| crystal | symmetry | method | electrons per atom (filled shells, In 5p) | band centre from the Fermi level (filled shells, In 5p) [eV] | electrons per atom (filled shells, Bi 6s) | band centre from the Fermi level (filled shells, Bi 6s) [eV] | electrons per atom (filled shells, Bi 6p) | band centre from the Fermi level (filled shells, Bi 6p) [eV] |
|---|---|---|---|---|---|---|---|---|
| Bi5InLa8 | I-4 | r2SCAN+rVV10 | 2.3 | -0.98 | 1.6 | -10.91 | 3.6 | -2.49 |